h-BN (#194), aluminum-nitrogen pair (Al_B–N_B), at the measured lattice, charge +1, spin 1/2, about C1 symmetry, nucleus: N with 1 N at 1.40 Å and 2 B at 1.47 to 1.52 Å, 1.4 Å from the atom with the most spin
functional: r2SCAN on HSE06 geometries
C_Q(¹⁴N): 5.66 MHz
∫(ρ↑ − ρ↓) dV over the atom's Voronoi cell: 0.087 electrons

wurtzite GaN, interstitial iridium, charge +2, spin 1/2, about Cs symmetry, nucleus: N with 1 Ir at 1.74 Å and 2 Ga at 1.90 to 2.12 Å, 1.74 Å from the atom with the most spin
functional: DD-PBE0 on HSE06 geometries
remark: this charge is never the stable one; the sign means little, as η is near 1
C_Q(¹⁴N): -2.63 MHz

wurtzite AlN (P63mc), Ga on Al's site next to Li on Al's site, charge -1, spin 1/2, about Cs symmetry, nucleus: N with 3 Al at 1.82 to 1.85 Å and 1 Li at 1.95 Å, 3.31 Å from the atom with the most spin, mean of 2 alike
functional: r2SCAN on HSE06 geometries
remark: the sign means little, as η is near 1
C_Q(¹⁴N): -0.51 MHz